ordered Mg₀.₂₅Cd₀.₂₅Zn₀.₅O (No. 111) by HISS -> calculated smallest direct gap 3.283 eV